Simulation summary

formula	symmetry	theory	result
As2Mn2NiSr	P2/c	r2SCAN	mass density 5.97 g cm⁻³; energy above the lowest-energy combination of other phases 156 meV per atom; E_coh per atom 3.74 eV atom⁻¹; D(EF) 0.29 per eV per atom
Au3Na4	P6/mmm	r2SCAN	mass density 7.46 g cm⁻³; E_coh per atom 2.36 eV atom⁻¹; D(EF) 0.253 per eV per atom
B6Fe4O13	P6_3mc	r2SCAN+U	mass density 4.12 g cm⁻³; energy above the lowest-energy combination of other phases 169 meV per atom
Be3Fe	I4/mmm	r2SCAN	mass density 4.18 g cm⁻³; energy above the lowest-energy combination of other phases 114 meV per atom; E_coh per atom 4.08 eV atom⁻¹